Calculated properties

- La/P-codoped Hf$_{0.5}$Zr$_{0.5}$O$_{2}$ in the antipolar Pbca phase, 9.38 cation% La and 9.38 cation% P, unstressed, disorder represented by a single Hf$_{13}$Zr$_{13}$La$_{3}$P$_{3}$O$_{64}$ quasirandom cell: HSE06 on r2SCAN+rVV10 geometries (remark: not checked against measurements) energy difference from the monoclinic phase, E − E$_{monoclinic}$ 53.4 meV per formula unit